{"formula": "SnGe5Te6", "sg": "Pm", "case": "antimony atom occupying a germanium lattice site (Sb_Ge) (site 3 of 3), 1 in every 10 substituted", "xc": "r²SCAN", "a [Å]": 4.456, "length of lattice vector b [Å]": 12.75, "c [Å]": 6.222, "average bond length at the dopant site (6 nearest neighbors) [Å]": 3.171, "ΔV/V (per-atom volumes) [%]": 0.940}